Simulation summary

* amorphous In-Ga-Zn oxide (In:Ga:Zn = 1:2:1), O atom (bonded to 2 Ga and 1 Zn; 2.74 Å from the defect) at an O vacancy holding one H (charge +1; as H on metal; the missing O was bonded to 1 In and 2 Ga; nearest metals Ga at 1.7 Å, In at 2.7 Å, Ga at 2.9 Å, Ga at 3.0 Å and Zn at 3.1 Å): r2SCAN (remark: not checked against measurements; a learned potential made the glass; without the cell's charged background, about 0.2 eV higher per unit of positive charge; with the core hole its sign may differ) initial-state oxygen 1s core-electron binding energy minus its mean value in the film without defects -0.06 eV, initial-state O 1s core-level binding energy shift relative to the same atom in the defect-free structure -0.03 eV